Simulation summary

1. a-Se60Ge25Te15: r2SCAN+rVV10 (remark: a learned potential made the glass) static dielectric constant 11.2
2. amorphous Zr90Al10 oxynitride with 35% N: r2SCAN meta-GGA (remark: a learned potential made the glass) static dielectric constant 28.577
3. a-SiO2-ZnO-P2O5 (molar ratio 58.2:36:5.8): r2SCAN meta-GGA (remark: a learned potential made the glass) static dielectric constant 5.704
4. a-Al2O3-HfO2-SiO2-TiO2 (molar ratio 29.9:40.3:23.4:6.5): r2SCAN meta-GGA (remark: a learned potential made the glass) static dielectric constant 10.029
5. amorphous Al63Hf20Mg11Si6 oxynitride with 8% N: r2SCAN meta-GGA (remark: a learned potential made the glass) static dielectric constant 11.439
6. a-SiO2-Al2O3-ZnO (molar ratio 64.7:17.6:17.6): r2SCAN meta-GGA (remark: a learned potential made the glass) static dielectric constant 6.058